BN (F-43m), recoiling B atom, bonded to 4 N, 184-atom cell at 0 K
functional: r2SCAN molecular dynamics
remark: not checked against measurements; the damage lies in a narrow window, as a stronger kick left none
Ed,min for any persistent damage (lowest of 10 recoil directions): 26.0 eV
lowest threshold displacement energy for a Frenkel pair, not necessarily of the struck atom, of 10 directions tried: 26.0 eV